Calculated properties

r2SCAN predicts that a substitutional Au impurity at the N site in titanium mononitride (TiN) (Fm-3m) has a Bader charge on Au of -1.00 e, a magnetic moment on the Au atom of 0.0 μB, a relaxation volume of 17.3 Å3, a shortest gold-titanium distance of 2.40 Å and a shortest gold-nitrogen distance of 3.01 Å.

rev-vdW-DF2 gives one Au atom on a free-standing 1H-TaS2 sheet with an O impurity on one S site of the upper surface (landing site when arriving from above) a Bader charge of Au of 0.21 e, a Hirshfeld magnetic moment of Au of 0.00 μB, a total magnetization of 0 μB, a r_min(Au–S) of 2.40 Å and a r_min(Au–Ta) of 3.01 Å.

r2SCAN predicts that a single interstitial Au atom in a-Ti42Si8N50 (initially placed in the largest voids and relaxed, averaged over sites) (remark: a learned potential made the glass) has a Bader charge of Au at the transition state of the easiest hop of -0.75 e, an atoms-in-molecules (AIM) volume of Au at the saddle of the easiest diffusion jump of 26.3 Å3, a local magnetic moment of Au at the transition state of the lowest-barrier jump of 0.0 μB and an Au nearest-neighbor distance in the transition state of the easiest hop of 2.31 Å.

r2SCAN predicts that cleavage along a (111) plane doped with Au at Cu sites in copper (Cu) (Fm-3m) (Au at the cleaved surface after relaxation, Au areal density 4.52 nm⁻², i.e. 1 per 4 in-plane primitive cells, uncharged cell, interlayer spacing 2.06 Å at the cut) has a Bader charge on Au of -0.53 e, a shortest gold-copper distance of 2.534 Å and a vertical position of Au with respect to the outermost host atom (positive outward) of 0.19 Å.

r2SCAN+rVV10 gives single Au atom on freestanding monolayer 1H-MoS2 with a top-and-bottom S pair both substituted by O (adatom at its binding site) a Bader charge of Au of 0.04 e, a Hirshfeld magnetic moment of Au of 0.57 μB, a total magnetization of 1 μB and a r_min(Au–S) of 2.55 Å.

r2SCAN (VASP) gives interstitial gold at an intrinsic stacking fault on the (111) plane of germanium (Ge) (Fd-3m) (charge state +1) a Bader charge on Au at the most stable fault site of -0.5 e, a distance from Au to its nearest Ge neighbour at the most energetically favourable site in the fault of 2.540 Å, a net atomic charge of Au from Bader analysis, far from the fault of -0.4 e and a distance from Au to its nearest Ge neighbor in the bulk-like region far from the fault of 2.548 Å.

r2SCAN+rVV10 predicts that one Au atom on free-standing monolayer h-BN with a four-atom hole (one N and its three neighbours) whose 6 rim atoms each carry one H (where it lands) has a Bader charge of Au of -0.13 e, a Hirshfeld magnetic moment of Au of 0.75 μB, a total magnetization of 1 μB, a r_min(Au–H) of 2.27 Å, a r_min(Au–N) of 2.42 Å and a r_min(Au–B) of 2.62 Å.

r2SCAN predicts that a single interstitial Au atom in a-Ta50Si20N30 (initially placed in the largest voids and relaxed, averaged over sites) (remark: a learned potential made the glass) has a Bader charge of Au at its equilibrium site of -1.29 e, a Bader volume of Au at rest of 21.6 Å3, a magnetic moment of Au at rest (not at a saddle point) of 0.0 μB and a nearest-neighbor distance of Au in the relaxed structure of 2.43 Å.